[HSE] La4Pt2Pd6Al7Ni [C2], close pair: density of states N(E) averaged over approximately EF ± 0.4 eV = 0.556 states/eV per atom
[r²SCAN] cubic TiRh3 [Pm-3m], Ca dopant on a Rh site (Ca_Rh), 1 in every 24 substituted: density of states N(E) averaged over approximately EF ± 0.4 eV = 0.823 states/eV per atom